DFT results

formula; space group; functional; refractive index at long wavelengths; electronic permittivity; refractive index at 589 nm; birefringence at long wavelengths; birefringence at 589 nm; onset of direct absorption at 1 per μm [eV]
P2Se; P21/m; r2SCAN+rVV10 shifted to the HSE06 gap; 4.22; 17.8; 3.65; 1.610; 1.102; 0.92